Calculated properties

* MgTi2O5 (magnesium dititanate) (C2/c): r²SCAN D_calc 3.96 g/cm^3, formation energy with respect to competing phases 23 meV atom⁻¹, cohesive energy of the solid 6.41 eV per atom; vs lab value: MgTi2O5 (Cmcm): density 3.58 g/cm³